Calculated properties

compound  case  functional  distance from As to P (the 4 nearest P) [Å]  stretching force constant between As and P (the 4 nearest P) [eV/Å²]
zinc blende indium phosphide  As dopant on an In site (As_In), q = +2  HSE  2.37  5.2